First-principles data

Q: What does r2SCAN give for a (112)-oriented YNiAl5 surface in P4/mmm, No. 123 (slab: large)?
A: The r2SCAN-calculated hydrogen adsorption energy ΔE_H is -0.50 eV.

Q: What does r2SCAN give for the (10-11) surface of hexagonal ZrO in P-62m (slab: large)?
A: The r2SCAN-calculated hydrogen adsorption energy ΔE_H is -0.898 eV.

Task: estimate the r2SCAN result for La3Cu4Si4 in Immm.
Answer: r2SCAN-calculated hydrogen adsorption energy ΔE_H -0.905 eV, r²SCAN adsorption energy of CO -1.42 eV and r2SCAN adsorption energy of H relative to that of CO 0.51 eV

Q: What does r2SCAN give for the (0001) surface of D019 Ti3Ga in P63/mmc?
A: The r2SCAN-calculated hydrogen adsorption energy ΔE_H is -1.43 eV, the r2SCAN-calculated sulfur adsorption energy ΔE_S is -3.57 eV and the hydrogen adsorption energy minus sulfur adsorption energy with the r2SCAN meta-GGA functional is 2.14 eV.

Q: What does r2SCAN give for a (010)-oriented TaAuBe surface in Cmcm, No. 63?
A: The r2SCAN-calculated hydrogen adsorption energy ΔE_H is -0.38 eV.

Q: What does r2SCAN give for a (110)-oriented Fe4Co surface in I4/mmm, No. 139?
A: The r2SCAN-calculated hydrogen adsorption energy ΔE_H is -0.75 eV, the r2SCAN-calculated sulfur adsorption energy ΔE_S is -2.68 eV and the hydrogen adsorption energy minus sulfur adsorption energy with the r2SCAN meta-GGA functional is 1.93 eV.

Q: What does r2SCAN give for a (10-12)-oriented ScHf2N3 surface in P-3m1, No. 164?
A: The r2SCAN-calculated hydrogen adsorption energy ΔE_H is -0.65 eV.

Q: What does r2SCAN give for a (102)-oriented Cu2MgGeTe4 surface in I-42m, No. 121?
A: The r2SCAN-calculated hydrogen adsorption energy ΔE_H is -0.39 eV.

Q: What does r2SCAN give for a (111)-oriented Co6Sn2B surface in Fm-3m, No. 225?
A: The r2SCAN-calculated hydrogen adsorption energy ΔE_H is -0.835 eV, the r²SCAN adsorption energy of CO is -2.00 eV and the r2SCAN adsorption energy of H relative to that of CO is 1.16 eV.

Q: What does r2SCAN give for a (0001)-oriented Ni2HfSi surface in P63/mmc, No. 194?
A: The r2SCAN-calculated hydrogen adsorption energy ΔE_H is -1.09 eV, the r2SCAN-calculated sulfur adsorption energy ΔE_S is -4.271 eV and the hydrogen adsorption energy minus sulfur adsorption energy with the r2SCAN meta-GGA functional is 3.18 eV.

Q: What does r2SCAN give for a (100)-oriented SrPtGe3 surface in I4mm, No. 107?
A: The r2SCAN-calculated hydrogen adsorption energy ΔE_H is -0.156 eV, the r²SCAN adsorption energy of CO is -0.99 eV and the r2SCAN adsorption energy of H relative to that of CO is 0.83 eV.

Task: estimate the r2SCAN result for a (11-20)-oriented VAl5 surface in P6322, No. 182.
Answer: r2SCAN-calculated hydrogen adsorption energy ΔE_H -0.31 eV, r2SCAN-calculated chlorine adsorption energy ΔE_Cl -1.55 eV and hydrogen adsorption energy minus chlorine adsorption energy with the r2SCAN meta-GGA functional 1.24 eV